Computed values

Compound	Functional	Remark	Result
Nb3In on top of Si (100)	r2SCAN with HSE06 band edges	this method failed its lab check	φ_Bn 0.37 eV; φ_Bp 0.75 eV
cubic Laves phase MgCu2 (110)/B2 PrHg (110) junction	r2SCAN+rVV10	-	W_sep 2.35 J m-2; shortest interfacial contact distance 2.56 Å; work function difference (MgCu2 minus PrHg) 0.73 eV
orthorhombic BaBr2 (100) covered by cubic Na2S (110)	r2SCAN+rVV10 with HSE06 band edges	-	VBM of Na2S relative to BaBr2 1.51 eV; CBM of Na2S relative to BaBr2 -0.09 eV
Fd-3m HfMo2(100) on P63/mmc Tb(10-10)	r2SCAN+rVV10	-	W_sep 3.44 J m-2; shortest interfacial contact distance 2.67 Å; work function difference (HfMo2 minus Tb) 0.34 eV
Rh (001) in contact with baddeleyite-type ZrO2 (111)	r2SCAN+rVV10 with HSE06 band edges	-	φ_Bn 1.88 eV
tetragonal TaO2 (100)/hexagonal ZnS (0001)A [4H polytype] junction	r2SCAN+rVV10	this method failed a lab check: work of separation	W_sep 1.50 J m-2
rhombohedral TlSbTe2 (0001)/trigonal Mg4Ta2O9 (0001) junction	r2SCAN+rVV10	-	W_sep 0.54 J m-2; shortest interfacial contact distance 2.59 Å; interfacial dipole shift 1.23 eV
AuGa2 on top of β-Ga2O3 (100)	r2SCAN with HSE06 band edges	this method failed its lab check	φ_Bn 0.53 eV; φ_Bp 3.65 eV